Computed values

crystal, space group, method, remark, bulk modulus B0 [GPa]
Ta5V3W2Ru2, I4mm, PET-OMat-S (machine-learned potential), -, 221
cubic ZrAuGa, F-43m, GGA-PBEsol, -, 131
triclinic BiSb3S4Br4, P1, PET-OMAD-S+D3(BJ) (machine-learned potential), -, 35
rhombohedral ordered Cd0.25Zn0.75S0.5Te0.5, R3m, PET-OMat-S (machine-learned potential), -, 47
BaRuIn3, Pm-3m, HSE, -, 67
trigonal NaIrSe2, P-3m1, GAM, -, 52
Mn2Bi, P4/nmm, SevenNet-l3i5 (machine-learned potential), not the ground state, 37
tetragonal HfCuAl, P4/nmm, SevenNet-l3i5 (machine-learned potential), -, 128
tetragonal TaMo2Ga, P4/mmm, PET-OMAD-S (machine-learned potential), -, 205
tetragonal Mg4RhNi, I422, GGA-PBEsol, -, 68
cubic Ba2FeH6, Fm-3m, PET-OMat-S (machine-learned potential), -, 41
orthorhombic ordered Zn0.25Cd0.75Se0.5Te0.5, Cmm2, GGA-PBEsol, -, 49